| crystal | space group | case | theory | ²⁷Al nuclear quadrupole coupling constant (NQCC) [MHz] | EFG asymmetry (V$_{xx}$ − V$_{yy}$)/V$_{zz}$ | Voronoi atomic spin population ρ [electrons] | local s-channel spin population (PAW-sphere projection) [electrons] | p contribution to the site's PAW-sphere spin magnetisation [electrons] | atomic d spin population ρ$_d$ (PAW sphere) [electrons] |
|---|---|---|---|---|---|---|---|---|---|
| wurtzite AlN | P63mc | Tc on Al's site, charge -1, spin 5/2, about C3v symmetry, nucleus: Al with 4 N at 1.84 to 1.90 Å, 3.15 Å from the atom with the most spin, mean of 3 alike | hybrid DFT (HSE06) | -2.66 | 0.63 | 0.014 | 0.002 | 0.002 | 0.004 |
| corundum (Al$_2$O$_3$) | - | Al-site Zn adjacent to interstitial H, charge +1, spin 1/2, about C1 symmetry, nucleus: Al with 6 O at 1.83 to 2.11 Å, 1.98 Å from the atom with the most spin | hybrid DFT (HSE06) | 6.00 | 0.43 | -0.006 | -0.001 | -0.003 | -0.001 |